First-principles data

According to DFT-PBEsol, KRb2CsF4 [Imm2] (remark: doubtful) has a hole conductivity effective mass (directional harmonic mean) of 3.245 m₀. At the r2SCAN-L level, Mn3PdB2 [Fmm2] shows a net magnetic moment μ of 1.19 Bohr magnetons per atom. At the DFT-r2SCAN level, In3NAs2 [P3m1] (ε_biax = +2% in the (10-10) plane) shows a calculated electronic band gap of 0.00 eV. According to PET-OMAD-S (machine-learned potential), aluminum tantalate [F-43m] (remark: without LO-TO splitting) has an ω_max(Γ) of 1047 cm-1. According to DFT-r2SCAN, NbAuAl2 [P4/mmm] (-2% biaxial strain in the (100) plane) has a min. optical phonon freq. at Γ (imag. as negative) of 94.01 cm-1. At the DFT-r2SCAN level, AgFr2Cl5 [P4/mmm] shows a bulk modulus K of 12 GPa. According to DFT-HSE06, MgLuNO [P4/mmm] (ε_biax = +2% in the (110) plane) has a calculated lowest direct bandgap of 2.090 eV. According to vdW-DF3-opt1, Au2CaP4 [I4/mmm] has an atomic volume of 20.9 A^3/atom. At the DFT-r2SCAN level, MgHg4S5 [R3m] shows a min. optical phonon freq. at Γ (imag. as negative) of 18.66 cm-1 and a lattice thermal conductivity perpendicular to the c axis at 300 K of 1.607 W/m·K. At the DFT (LDA) level, L21 InPd2Mn (at a pressure of 2.5 GPa) shows a min. optical phonon freq. at Γ (imag. as negative) of 130.5 cm-1. According to DFT-PBEsol, Zn2Ti2C [R-3m] has an average DOS within approximately ±0.2 eV of the Fermi level of 0.397 states/eV per atom, a shear modulus (VRH average) of 45.28 GPa, a Hill Young's modulus EH of 120.3 GPa, a C11 of 233.1 GPa, a C12 of 75.34 GPa and a C13 of 63.80 GPa. At the DFT-r2SCAN level, thortveitite (scandium disilicate) [C2/m] (ε_biax = -1.2% in the (001) plane) (remark: without LO-TO splitting) shows an ω_max(Γ) of 1178 cm-1. Experiment gives BiFeO3 (perovskite) a saturation moment per atom of 0.01 μB (in a saturating field, 5 K, weak ferromagnetism of canted antiferromagnet, epitaxial film, SQUID magnetometry). According to TM, rhombohedral bismuth ferrite [R3c] (-0.5% strain applied along the [0001] axis) has a net magnetic moment μ of 0.00 Bohr magnetons per atom. At the HSE06+D3 level, AlFBrI [R3m] shows a mass density of 4.786 g/cm³, a ⟨dNN⟩ of 2.491 Å, a cell parameter a of 3.711 Å, a lattice parameter c of 22.05 Å and an avg. NN distance at the Al site (3 neighbors) of 2.143 Å. According to DFT-PBEsol, HfCu2STe2 [C2/m] has a shear modulus (VRH average) of 24.74 GPa, a Hill Young's modulus EH of 64.23 GPa, a Hill-averaged Poisson ratio of 0.298, a speed of sound (longitudinal, polycrystalline) of 3.414 km s⁻¹ and a vt (polycrystal) of 1.831 km s⁻¹. At the SG4 level, AlGaCu2Zr2 [P-6m2] shows an average DOS within approximately ±0.2 eV of the Fermi level of 0.821 states/eV per atom.